First-principles data

With GGA-PBEsol, we obtain for NbMoAs2 [Imm2, no. 44] an electron-phonon resistivity at 300 K of 24.4 μΩ-cm.